Calculated properties

| formula | space group | case | functional | remark | DOS within ~0.2 eV of EF [states/eV per atom] |
|---|---|---|---|---|---|
| VIr₈ | - | slab model of the (110) surface, parent-cubic {100} orientation, with a thickness of about 11 Å | DFT (PBEsol) | - | 1.102 |
| ordered Zr₀.₆Ti₀.₄N(010) surface | Immm | 6.7 Å thick | DFT (r2SCAN) | doubtful | 0.435 |
| Sc₅GeS₅(100) surface | C2/m | 11.0 Å thick | v2-sregTM | - | 0.415 |
| Sc₃Ru₂Co(010) surface | Cmmm | 6.6 Å thick | hybrid DFT (HSE06) | - | 0.654 |
| Au8Sn | I4/mmm | (001) surface, 4.1 Å film | HSE12 | - | 0.212 |
| PtAu₄Cu₅ | P4/mmm | - | hybrid DFT (HSE06) | - | 0.246 |
| TiPdZnAl(110) surface | F4̄3m | 6.5 Å thick | MS-PBEl | - | 0.663 |
| ordered PtGe₀.₅Sn₀.₅(001) surface | Pmmn | 13.7 Å thick | BLYP | - | 0.387 |
| Mg₅Sc₃(100) surface | I4/mmm | 5.0 Å thick | DFT (PBEsol) | - | 1.215 |
| YRh₂B₂C(100) surface | I4/mmm | 9.4 Å thick | DFT (LDA) | - | 0.317 |
| InBiS₂(100) surface | P2₁/m | 12.5 Å thick | r²SCAN+SOC | - | 0.182 |
| Au₂AgZn | - | slab model of the (110) surface, thickness ≈ 10 Å | hybrid DFT (HSE06) | doubtful | 0.188 |